Simulation summary

* ScHfFe<sub>4</sub> (No. 216): r²SCAN ΔE<sub>f</sub> -0.22 eV per atom
* MnNi2Pt (P4/mmm): r²SCAN ΔE<sub>f</sub> -0.36 eV per atom
* CsBiF4 (P-3m1): r2SCAN+rVV10 ΔE<sub>f</sub> -2.77 eV per atom
* monoclinic Nb<sub>6</sub>C<sub>5</sub>: PBE ΔE<sub>f</sub> -0.62 eV per atom
* Na<sub>2</sub>HgO<sub>2</sub> (No. 70): r²SCAN ΔE<sub>f</sub> -1.15 eV per atom
* NaBa<sub>11</sub>Nd<sub>6</sub>Zn<sub>36</sub> (No. 44): r²SCAN ΔE<sub>f</sub> -0.28 eV per atom
* KNaIn2Te4 (I422): PBEsol ΔE<sub>f</sub> -0.61 eV per atom
* MnIr<sub>3</sub>Ga<sub>2</sub> (No. 123): r²SCAN ΔE<sub>f</sub> -0.47 eV per atom
* Ag<sub>2</sub>MgFe<sub>2</sub>S<sub>5</sub> (No. 36): r²SCAN ΔE<sub>f</sub> -0.66 eV per atom
* Tl<sub>2</sub>Cu<sub>2</sub>O<sub>3</sub> (No. 12): r2SCAN+rVV10 ΔE<sub>f</sub> -0.69 eV per atom
* NaBiW<sub>2</sub>O<sub>8</sub> (sodium bismuth tungstate) (No. 13): HSE06 ΔE<sub>f</sub> -1.96 eV per atom
* NaLi5B2N4 (P2/m): r²SCAN ΔE<sub>f</sub> -0.90 eV per atom
* Co<sub>2</sub>HCl<sub>3</sub> (No. 182): r2SCAN+U ΔE<sub>f</sub> -0.62 eV per atom
* Ti<sub>3</sub>Fe<sub>10</sub>Si<sub>7</sub> (No. 139): PBE ΔE<sub>f</sub> -0.61 eV per atom
* NdBr2F (P63/mmc): r2SCAN+rVV10 ΔE<sub>f</sub> -2.97 eV per atom
* KYO2 (R-3m): r2SCAN+rVV10 ΔE<sub>f</sub> -3.08 eV per atom